Formula & Symmetry & Method & Calculated band gap including spin-orbit coupling [eV] & experiment \\
\hline
TaCo4B2 & Cmmm & r2SCAN & 0.00 & - \\
PtLa6Se5 & C2/m & HSE06 & 0.00 & - \\
Mo2W & I4/mmm & r2SCAN & 0.00 & - \\
Ge3SbSe6 & P21/m & HSE06 & 0.00 & - \\
IrHfSi & Pnma & r2SCAN & 0.00 & band gap = 0 eV (C37 (Co2Si type), a metal, no gap) \\
Ba2NiBiN & P4/mmm & HSE06 & 0.00 & - \\
Rb2CmO3 & C2/m & r2SCAN & 0.00 & - \\
Ti5Sr4RaO15 & P4/mmm & HSE06 & 3.17 & - \\
B8O & C2/m & HSE06 & 3.29 & - \\
Ag3SiTe4 & Pmn21 & HSE06 & 0.00 & - \\
Zn2BaSbAs & P4/nmm & r2SCAN & 0.00 & - \\
AuPtY & Cmcm & r2SCAN & 0.00 & - \\
SnCuPt2 & I4/mmm & r2SCAN & 0.00 & - \\
Sn4Sr3Ba2 & P21/c & r2SCAN & 0.00 & - \\
SnAl2Sr3Ge & Imm2 & r2SCAN & 0.00 & - \\
ZnIr3Sc2 & P-3m1 & r2SCAN & 0.00 & - \\
SnPdAgSe4 & Imma & r2SCAN & 0.00 & - \\
In4HgTe2Se & P2/m & HSE06 & 0.00 & - \\
AuRh2Pu & P4/mmm & r2SCAN & 0.00 & - \\
CsOsRhP2 & I-4m2 & HSE06 & 0.00 & - \\
PtPdGe2 & P-3m1 & r2SCAN & 0.00 & - \\
Au6Cu5Fe & Immm & r2SCAN & 0.00 & - \\
PtPd2LaGe & I4mm & r2SCAN & 0.00 & - \\
Bi2In4Ba & P42/mnm & r²SCAN+rVV10 & 0.00 & - \\
La6InSb & P4/mmm & r2SCAN & 0.00 & - \\
La2MgCoTe & P4/mmm & r²SCAN+rVV10 & 0.00 & - \\
AuRh5La8 & I-4 & r2SCAN & 0.00 & - \\
HfPd2Te3 & P21/m & r²SCAN+rVV10 & 0.00 & - \\
GaAu4Sr & Cmcm & r2SCAN & 0.00 & - \\
Sb3TeS6 & P21/m & HSE06 & 0.00 & - \\
V2TaSe2S4 & P3m1 & r²SCAN+rVV10 & 0.00 & - \\
CaLaIrGe2 & C2/m & r2SCAN & 0.00 & - \\